Simulation summary

Formula, Space group, Theory, Remark, Calculated Eg [eV]
monoclinic potassium thallium magnesium bromide (KTlMgBr4), #11, r2SCAN+rVV10, -, 4.5
orthorhombic lanthanum palladium telluride (La4PdTe3), #65, HSE06, -, 0.0
triclinic Ag3Mo3O9(AsO4), #2, HSE06, -, 2.8
monoclinic C11H10Br2O3, #4, HSE06, -, 3.2
triclinic C15H11BrO, #2, HSE06, -, 3.0
rhombohedral yttrium platinum selenide (Y2PtSe), #166, HSE06, -, 0.0
rhombohedral lithium tantalum oxide (Li15Ta16O48), #146, HSE06, -, 0.0
monoclinic aluminum tantalum sulfide (AlTaS4), #10, r2SCAN+rVV10, -, 0.2
Sc4Zr3O12, P1, HSE06, -, 5.8
rhombohedral Mg2Ti2Rh3 intermetallic, #166, r²SCAN, -, 0.0
orthorhombic C9H11ClCuN6, #31, HSE06, -, 3.9
ZnCoPdO4, Imma, HSE06, -, 1.1
triclinic HoWO4Br, #2, HSE06, 4f levels left out, 3.7
monoclinic KPd(SO4)2, #12, HSE06, -, 2.1
orthorhombic copper platinum oxide (CuPtO2), #53, HSE06, -, 2.5
trigonal calcium rhodium phosphide (CaRh2P2), #164, r²SCAN, -, 0.0
trigonal lithium plutonium bromide (LiPu2Br6), #162, HSE06, -, 0.3
Cs4NpF10, I4/m, r²SCAN, -, 0.4
monoclinic nickel rhodium telluride (Ni2RhTe3), #11, HSE06, -, 0.0
rhombohedral strontium rhodium oxide (Sr3RhO6), #148, HSE06, -, 1.5
cubic strontium calcium gold arsenide (SrCaAuAs), #216, HSE06, -, 0.7
tetragonal IrPtAl2 intermetallic, #123, r²SCAN, -, 0.0
hexagonal LiCe3SiS7, #173, HSE06, -, 2.7
YAgSn, P-62m, HSE06, -, 0.0
monoclinic Rb2MnP4O12, #14, HSE06, -, 5.6
monoclinic C12H8Cl2N2, #14, HSE06, -, 2.8
NaTlIrF6, P-31c, HSE06, -, 1.9
tetragonal ordered BaRhSn0.5Si0.5, #99, HSE06, -, 0.0
triclinic C14H15IO4S, #2, r2SCAN+rVV10, -, 3.6
triclinic La4CuZnRh2O12, #2, r²SCAN, -, 0.0
Sn6SbSe3S2, C2/m, r2SCAN+rVV10, -, 0.0
monoclinic AmSn(PO4)2, #12, HSE06, -, 0.9